formula	case	method	remark	initial-state Zn 1s core-level binding energy shift relative to the Zn average in the defect-free film [eV]	initial-state Zn 1s core-level binding energy shift relative to the same atom in the defect-free structure [eV]
amorphous InGaZnO4 of low density (4.75 g/cm³)	Zn atom (bonded to 4 O; 2.99 Å from the defect) at interstitial H (charge +1; as a hydroxyl; nearest metals In at 2.6 Å, In at 2.6 Å, Zn at 2.8 Å, In at 2.8 Å and Zn at 3.0 Å)	r2SCAN	not checked against measurements; a learned potential made the glass; without the cell's charged background, about 0.2 eV higher per unit of positive charge; with the core hole its sign may differ	0.16	0.13